1. ordered GeSe0.25S0.75 (space group P-1, no. 2), antimony substitutional on selenium, ordered alloy: r2SCAN+rVV10 Bader charge on Sb for defect charge state q = 0 -0.10 e, Bader charge on Sb for defect charge state q = -1 -0.23 e